r²SCAN run on Hf2ZrS6 in Cm, +2% uniaxial strain along [100] finished: total (electronic + ionic) dielectric constant = 33.2